crystal, method, remark, activation barrier from the separately adsorbed reactants [eV]
elementary step cyclo[C(C(CH)(CH3))CHCHC(CH3)CHCH]* + O* -> cyclo[C(C(C)(CH3))CHCHC(CH3)CHCH]* + OH* on the Ru(0001) surface, rev-vdW-DF2, this method missed its lab check, 1.50